Calculated properties

[PET-OMAD-S (machine-learned potential)] monoclinic ZrVMo2N4 (P2/m, #10), P2/m atomic arrangement with 22% mixed pairs: energy relative to the P2/m order with 44% unlike pairs = 18.01 meV/atom